α-cristobalite SiO2(101) with a single-silanol density of 4.9 nm⁻², band of the O-H stretch of weakly hydrogen-bonded OH bonded to Si (one mode per cell) at the reacting site after the step O-HfCl3* + H2Se → O-HfCl2(SeH)* + HCl (earlier: HfCl4 binds at O-H and loses Cl as HCl), lateral cell size 1.6 nm²; r2SCAN+rVV10 (remark: such values missed their lab check in r2SCAN+rVV10; the product may have lower forms; rough for a hydrogen-bonded group); band position with Morse anharmonic correction: 3147 cm⁻¹
a-InGaZnO4 (6.9 OH/nm²), band of the O-H stretch of hydrogen-bonded OH bonded to Ga and In (one mode per cell) at the reacting site after the step O-H* + O-AlCl2* → (O)2AlCl* + HCl (earlier: AlCl3 monomer binds at O-H and loses Cl as HCl), lateral cell size 1.2 nm²; r2SCAN+rVV10 (remark: such values missed their lab check in r2SCAN+rVV10; one small patch, and a learned potential made the glass; other bonds also changed, which the equation doesn't show; the product may have lower forms; rough for a hydrogen-bonded group); band position with Morse anharmonic correction: 2614 cm⁻¹
β-Si3N4(0001) with NH2 and NH coverages of 6.0 and 6.0 nm⁻², band of the N-H stretch of weakly hydrogen-bonded NH2 bonded to Hf and Si (mixed with the antisymmetric N-H stretch of hydrogen-bonded NH2 bonded to Hf and Si; the higher in wavenumber of 2 such; one mode per cell) at the reacting site after the step N-H* + HfI4 → N-HfI3* + HI, lateral cell size 1.5 nm²; r2SCAN+rVV10 (remark: such values missed their lab check in r2SCAN+rVV10; the product may have lower forms; rough for a hydrogen-bonded group); band position with Morse anharmonic correction: 3326 cm⁻¹